CuCo2O4 spinel was studied in PBEsol, where its formation energy equals -1.07 eV per atom.

cubic Ba2AlNbO6 (No. 225) was studied in MACE-MPA-0 (machine-learned potential), where its formation energy equals -3.03 eV per atom.

Within PBEsol, tetragonal Sn3SSe2 (No. 139) is found to have a formation energy of -0.44 eV per atom.

tetragonal TiCrN2 (No. 123) was studied in PBE (remark: doubtful: it includes the strain energy of another functional's geometry), where its formation energy equals -1.08 eV per atom.

Pb2ZrSnO6 (P4/mmm) was studied in RPBE, where its formation energy equals -1.77 eV per atom.

SnGeSSe (P3m1) was studied in revTPSS, where its formation energy equals -0.31 eV per atom.

Within PBEsol, monoclinic InGaSe3 (No. 12) is found to have a formation energy of -0.41 eV per atom.

Within SCAN, orthorhombic TaTiW2 (No. 47) is found to have a formation energy of 0.00 eV per atom.

Within SevenNet-0 (machine-learned potential), monoclinic Li2TaNbO6 (No. 5) is found to have a formation energy of -2.57 eV per atom.

Within PBEsol, trigonal ordered TaGe0.5Sn0.5 (No. 156) is found to have a formation energy of 0.46 eV per atom.

cubic Y2ScAlO6 (No. 225) was studied in PBEsol (remark: doubtful: it includes the strain energy of another functional's geometry), where its formation energy equals -3.27 eV per atom.

tetragonal CsAgO (No. 139) was studied in RPBE (remark: doubtful: it includes the strain energy of another functional's geometry), where its formation energy equals -0.70 eV per atom.

trigonal Al3PAsSb (No. 156) was studied in PBEsol+D3(BJ), where its formation energy equals -0.25 eV per atom.

Within PBE+U, rhombohedral GdNd8Ir6 (No. 148) is found to have a formation energy of -0.63 eV per atom.

Within PBE, trigonal Nb2VCN2 (No. 164) is found to have a formation energy of -0.85 eV per atom.

cubic Nb3Mo (No. 225) was studied in MACE-MPA-0 (machine-learned potential), where its formation energy equals -0.05 eV per atom.

Within r²SCAN+SOC, an ultrathin sheet of MoSSe is found to have a formation energy of -0.86 eV per atom.

orthorhombic La2ScTi (No. 25) was studied in PBE+rVV10L (remark: doubtful: it includes the strain energy of another functional's geometry), where its formation energy equals 0.33 eV per atom.

Within LDA, rhombohedral Zn3InScO6 (No. 160) is found to have a formation energy of -2.35 eV per atom.

Within SCAN, orthorhombic CTiO4 (No. 65) is found to have a formation energy of -1.14 eV per atom.

trigonal TaMoS3Se (No. 156) was studied in rev-vdW-DF2, where its formation energy equals -1.02 eV per atom.

monoclinic Pb3GeSi2N8 (No. 6) was studied in RPBE (remark: doubtful: it includes the strain energy of another functional's geometry), where its formation energy equals 0.44 eV per atom.

Within vdW-DF-cx, hexagonal HfSiC2 (No. 186) is found to have a formation energy of -0.07 eV per atom.

trigonal In3Al3N4Sb2 (No. 156) was studied in PET-OMAD-S (machine-learned potential), where its formation energy equals -0.12 eV per atom.